Calculated properties

triclinic ordered NaSbS₀.₅TeSe₀.₅ (No. 1) | r2SCAN | formation energy -0.63 eV per atom